Crystal; Case; Functional; Remark; s-like net spin within the atom's PAW radius [electrons]; p-orbital spin population in the atom's PAW sphere [electrons]; d component of the site-projected spin magnetisation (PAW sphere) [electrons]
amorphous InGaZnO4; "Zn atom (neighbours O at 1.88, 1.92, 1.98 and 2.18 Å; nearest metal In at 3.00 Å; 1.92 Å from the defect) at an O vacancy (charge +1; the missing O was bonded to 1 In and 3 Zn; nearest metals Zn at 1.9 Å, Zn at 2.0 Å, In at 2.2 Å, Zn at 2.4 Å and Ga at 3.4 Å)"; LAK on r2SCAN geometries; "a learned potential made the glass; it may ionize in a larger cell; this form is never the stable one in HSE06"; 0.007; 0.005; 0.003